Computed values

| formula | case | method | remark | result |
|---|---|---|---|---|
| bare cobalt(0001) | dicobalt hexacarbonyl tert-butylacetylene adsorbed, A = 1.47 nm² per cell | transition-state theory on optB88-vdW//r2SCAN+rVV10 | not checked against measurements | Arrhenius activation energy of molecular desorption (250 °C) 4.11 eV; log10 of the rate constant of molecular desorption in s⁻¹ (150 °C) -27.6; log10 of the rate constant of molecular desorption in s⁻¹ (250 °C) -18.2; log10 of the rate constant of molecular desorption in s⁻¹ (350 °C) -11.9; log10 of the rate constant of molecular desorption in s⁻¹ (450 °C) -7.3 |
| non-crystalline RuO₂ skin on Ru(0001) carrying 3.8 OH groups per nm² (native oxide of ruthenium, modelled) | tricarbonyl(trimethylenemethane)ruthenium adsorbed on a full inhibitor layer of butylphosphonic acid (bound by BuPO3H2 + OH* → PC4H10O3* + H2O; 3.8 per nm²), A = 1.57 nm² per cell | transition-state theory on optB88-vdW//r2SCAN+rVV10 | not checked against measurements; its electronic state is in doubt; one patch of a glass that a learned potential made; with estimated vibrations | Arrhenius activation energy of molecular desorption (250 °C) 0.76 eV; log10 of the rate constant of molecular desorption in s⁻¹ (150 °C) 8.5; log10 of the rate constant of molecular desorption in s⁻¹ (250 °C) 10.2; log10 of the rate constant of molecular desorption in s⁻¹ (350 °C) 11.4 |
| Mo(110), with half a layer of O in threefold hollows (2×1) | bis(ethylcyclopentadienyl)ruthenium adsorbed, 1.12 nm² cell | transition-state theory on rev-vdW-DF2//r2SCAN+rVV10 | not checked against measurements | Arrhenius activation energy of molecular desorption (250 °C) 0.84 eV; log10 of the rate constant of molecular desorption in s⁻¹ (150 °C) 7.4; log10 of the rate constant of molecular desorption in s⁻¹ (250 °C) 9.3; log10 of the rate constant of molecular desorption in s⁻¹ (350 °C) 10.6; log10 of the rate constant of molecular desorption in s⁻¹ (450 °C) 11.5 |
| bare tungsten(110) | tetrakis(dimethylamido)hafnium adsorbed on a full inhibitor layer of (tert-butyl)(dimethylamino)dimethylsilane (bound by SiMe2(tBu)(NMe2) → SiC8H20N* + ½ H2; 2.0 per nm²), A = 1.48 nm² per cell | transition-state theory on r2SCAN+rVV10 | not checked against measurements; with estimated vibrations | Arrhenius activation energy of molecular desorption (250 °C) 0.63 eV; log10 of the prefactor of molecular desorption in s⁻¹ (250 °C) 19.1; log10 of the rate constant of molecular desorption in s⁻¹ (150 °C) 11.5; log10 of the rate constant of molecular desorption in s⁻¹ (250 °C) 13.0 |
| a-HfO₂ (6.7 OH/nm²) | methoxo(methyl)bis(methylcyclopentadienyl)hafnium adsorbed on a full inhibitor layer of ethanol (bound by EtOH + OH* → C2H5O* + H2O; 5.9 per nm²), A = 1.19 nm² per cell | transition-state theory on rev-vdW-DF2//r2SCAN+rVV10 | not checked against measurements; one patch of a glass that a learned potential made; with estimated vibrations | Arrhenius activation energy of molecular desorption (250 °C) 0.60 eV; log10 of the rate constant of molecular desorption in s⁻¹ (150 °C) 11.5; log10 of the rate constant of molecular desorption in s⁻¹ (250 °C) 12.9 |
| bare Ru(0001) | bis(ethylcyclopentadienyl)ruthenium adsorbed on a full inhibitor layer of 1-hexene (bound by BuCHCH2 → C6H11* + ½ H2; 4.4 per nm²), less one molecule per cell,, 1.57 nm² cell | transition-state theory on rev-vdW-DF2//r2SCAN+rVV10 | not checked against measurements; with estimated vibrations | Arrhenius activation energy of molecular desorption (250 °C) 0.77 eV; log10 of the rate constant of molecular desorption in s⁻¹ (150 °C) 9.1; log10 of the rate constant of molecular desorption in s⁻¹ (250 °C) 10.8; log10 of the rate constant of molecular desorption in s⁻¹ (350 °C) 12.0 |
| amorphous MoO₃ surface bearing 4.1 OH groups per square nanometer, a model of the native oxide on Mo metal | bis(ethylcyclopentadienyl)ruthenium adsorbed on a full inhibitor layer of ethanol (bound by EtOH + OH* → C2H5O* + H2O; 3.4 per nm²), A = 1.46 nm² per cell | transition-state theory on optB88-vdW//r2SCAN+rVV10 | not checked against measurements; its electronic state is in doubt; one patch of a glass that a learned potential made; with estimated vibrations | Arrhenius activation energy of molecular desorption (250 °C) 1.26 eV; log10 of the rate constant of molecular desorption in s⁻¹ (150 °C) 3.2; log10 of the rate constant of molecular desorption in s⁻¹ (250 °C) 6.1; log10 of the rate constant of molecular desorption in s⁻¹ (350 °C) 8.0 |
| amorphous SiO₂ surface with a Si-CH₃ density of 4.1 nm⁻² | tetrakis(ethylmethylamido)hafnium adsorbed, A = 1.45 nm² per cell | transition-state theory on rev-vdW-DF2//r2SCAN+rVV10 | not checked against measurements; one patch of a glass that a learned potential made; the slab may have a lower form | Arrhenius activation energy of molecular desorption (250 °C) 0.66 eV; log10 of the rate constant of molecular desorption in s⁻¹ (150 °C) 11.3; log10 of the rate constant of molecular desorption in s⁻¹ (250 °C) 12.8 |